DFT results

the reaction cyclo[C(CCH2)CHCH(O)CHCH]* → cyclo[C(CCH)CHCH(O)CHCH]* + H* on Ru(10-11) / optB88-vdW//rev-vdW-DF2 (remark: not checked against measurements) / reaction energy E_rxn, non-interacting separate adsorbates -0.28 eV